DFT results

1. isolated Ga adatom on W(100): transition-state theory on RPBE with r2SCAN+rVV10's prefactor (remark: the same calculation in r2SCAN+rVV10 missed its lab check on barriers) adatom hop rate per path along the easy diffusion direction at 25 °C 1e-05 s⁻¹, adatom hop rate per path along the easy diffusion direction at 100 °C 0.037 s⁻¹, adatom hop rate per path along the easy diffusion direction at 250 °C 420 s⁻¹, adatom hop rate per path along the easy diffusion direction at 400 °C 76000 s⁻¹
2. one Au atom on an otherwise adsorbate-free monoclinic HfO2(-111) slab: transition-state theory on r2SCAN+rVV10 (remark: this method missed its lab check on barriers) adatom hop rate per path along the easy diffusion direction at 25 °C 360000 s⁻¹, adatom hop rate per path along the easy diffusion direction at 100 °C 8.2e+06 s⁻¹, adatom hop rate per path along the easy diffusion direction at 250 °C 2.9e+08 s⁻¹, adatom hop rate per path along the easy diffusion direction at 400 °C 2.1e+09 s⁻¹
3. isolated Na adatom on Cu(111): transition-state theory on r2SCAN+rVV10 (remark: this method missed its lab check on barriers; a barrier under about 0.01 eV isn't resolved; only a scale, as the barrier is under 3 kT) adatom hop rate per path along the easy diffusion direction at 25 °C 7e+11 s⁻¹, adatom hop rate per path along the easy diffusion direction at 100 °C 7.3e+11 s⁻¹, adatom hop rate per path along the easy diffusion direction at 250 °C 7.7e+11 s⁻¹, adatom hop rate per path along the easy diffusion direction at 400 °C 8e+11 s⁻¹
4. single adatom of W on Ru(0001) with one quarter of its top-layer sites taken by Zn: transition-state theory on RPBE with PBEsol's prefactor (remark: not checked against measurements; the added element's arrangement is assumed) adatom hop rate per path along the easy diffusion direction at 25 °C 7.1e-18 s⁻¹, adatom hop rate per path along the easy diffusion direction at 100 °C 6.3e-12 s⁻¹, adatom hop rate per path along the easy diffusion direction at 250 °C 3.8e-05 s⁻¹, adatom hop rate per path along the easy diffusion direction at 400 °C 0.22 s⁻¹
5. isolated Rh adatom on Hf(0001): transition-state theory on RPBE with PBEsol's prefactor (remark: the same calculation in r2SCAN+rVV10 missed its lab check on barriers; the slab's magnetism may be an artefact) adatom hop rate per path along the easy diffusion direction at 25 °C 8.9e+06 s⁻¹, adatom hop rate per path along the easy diffusion direction at 100 °C 1.1e+08 s⁻¹, adatom hop rate per path along the easy diffusion direction at 250 °C 2.1e+09 s⁻¹, adatom hop rate per path along the easy diffusion direction at 400 °C 1.1e+10 s⁻¹
6. a single W adatom on one layer of pseudomorphic Mo on Ta(110): transition-state theory on RPBE with r2SCAN+rVV10's prefactor (remark: not checked against measurements; the added element's arrangement is assumed) adatom hop rate per path along the easy diffusion direction at 25 °C 0.63 s⁻¹, adatom hop rate per path along the easy diffusion direction at 100 °C 170 s⁻¹, adatom hop rate per path along the easy diffusion direction at 250 °C 100000 s⁻¹, adatom hop rate per path along the easy diffusion direction at 400 °C 3.5e+06 s⁻¹
7. adsorbed Cl monomer on ML 1T-SnS2: transition-state theory on r2SCAN+rVV10 (remark: this method missed its lab check on barriers; the prefactor is assumed, and may be tenfold off) adatom hop rate per path along the easy diffusion direction at 25 °C 1.5e+06 s⁻¹, adatom hop rate per path along the easy diffusion direction at 100 °C 3.9e+07 s⁻¹, adatom hop rate per path along the easy diffusion direction at 250 °C 1.8e+09 s⁻¹, adatom hop rate per path along the easy diffusion direction at 400 °C 1.6e+10 s⁻¹
8. a single Al adatom on monolayer WSe2: transition-state theory on rev-vdW-DF2 with r2SCAN+rVV10's prefactor (remark: the same calculation in r2SCAN+rVV10 missed its lab check on barriers; the program warned about an electronic state) adatom hop rate per path along the easy diffusion direction at 25 °C 4.9e+09 s⁻¹, adatom hop rate per path along the easy diffusion direction at 100 °C 1.9e+10 s⁻¹, adatom hop rate per path along the easy diffusion direction at 250 °C 8.6e+10 s⁻¹
9. single Mg atom adsorbed on monolayer hexagonal BN: transition-state theory on r2SCAN+rVV10 (remark: this method missed its lab check on barriers; a barrier under about 0.01 eV isn't resolved; the prefactor is assumed, and may be tenfold off; only a scale, as the barrier is under 3 kT) adatom hop rate per path along the easy diffusion direction at 25 °C 6.2e+12 s⁻¹, adatom hop rate per path along the easy diffusion direction at 100 °C 7.8e+12 s⁻¹, adatom hop rate per path along the easy diffusion direction at 250 °C 1.1e+13 s⁻¹, adatom hop rate per path along the easy diffusion direction at 400 °C 1.4e+13 s⁻¹
10. isolated Al adatom on Pt(111) under 1.5% biaxial compressive strain: transition-state theory on PBEsol with r2SCAN+rVV10's prefactor (remark: not checked against measurements) adatom hop rate per path along the easy diffusion direction at 25 °C 7.7e+08 s⁻¹, adatom hop rate per path along the easy diffusion direction at 100 °C 4.4e+09 s⁻¹, adatom hop rate per path along the easy diffusion direction at 250 °C 3.2e+10 s⁻¹, adatom hop rate per path along the easy diffusion direction at 400 °C 9.8e+10 s⁻¹
11. adsorbed Ga monomer on ML 1T-PtS2: transition-state theory on rev-vdW-DF2 with r2SCAN+rVV10's prefactor (remark: the same calculation in r2SCAN+rVV10 missed its lab check on barriers) adatom hop rate per path along the easy diffusion direction at 25 °C 1.3e+10 s⁻¹, adatom hop rate per path along the easy diffusion direction at 100 °C 3.6e+10 s⁻¹
12. isolated W atom adsorbed on graphene at +1.5% biaxial strain: transition-state theory on rev-vdW-DF2 (remark: the same calculation in r2SCAN+rVV10 missed its lab check on barriers; relaxed in another spin state, of nearly the same energy; assumes that the spin changes freely along the path; functionals disagree on its spin; the prefactor is assumed, and may be tenfold off; only a scale, as the barrier is under 3 kT) adatom hop rate per path along the easy diffusion direction at 400 °C 9.9e+11 s⁻¹
13. single adatom of In on a one-layer-thick MoSe2 sheet: transition-state theory on HSE06//r2SCAN+rVV10 with r2SCAN+rVV10's prefactor (remark: the same calculation in r2SCAN+rVV10 missed its lab check on barriers) adatom hop rate per path along the easy diffusion direction at 25 °C 1.7e+09 s⁻¹, adatom hop rate per path along the easy diffusion direction at 100 °C 7.2e+09 s⁻¹, adatom hop rate per path along the easy diffusion direction at 250 °C 3.6e+10 s⁻¹, adatom hop rate per path along the easy diffusion direction at 400 °C 8.8e+10 s⁻¹
14. a single In adatom on Re(0001): transition-state theory on PBEsol with r2SCAN+rVV10's prefactor (remark: the same calculation in r2SCAN+rVV10 missed its lab check on barriers; only a scale, as the barrier is under 3 kT) adatom hop rate per path along the easy diffusion direction at 250 °C 1.6e+11 s⁻¹, adatom hop rate per path along the easy diffusion direction at 400 °C 2.6e+11 s⁻¹
15. a single Ag adatom on V(110): transition-state theory on RPBE with PBEsol's prefactor (remark: the same calculation in r2SCAN+rVV10 missed its lab check on barriers; the slab's magnetism may be an artefact; only a scale, as the barrier is under 3 kT) adatom hop rate per path along the easy diffusion direction at 400 °C 7.6e+10 s⁻¹
16. isolated Nb adatom on O-terminated TiN(111) (a full O monolayer in place of the next N layer): transition-state theory on rev-vdW-DF2 with r2SCAN+rVV10's prefactor (remark: the same calculation in r2SCAN+rVV10 missed its lab check on barriers; an idealized termination) adatom hop rate per path along the easy diffusion direction at 25 °C 6.3e-15 s⁻¹, adatom hop rate per path along the easy diffusion direction at 100 °C 1.8e-09 s⁻¹, adatom hop rate per path along the easy diffusion direction at 250 °C 0.0030 s⁻¹, adatom hop rate per path along the easy diffusion direction at 400 °C 8.3 s⁻¹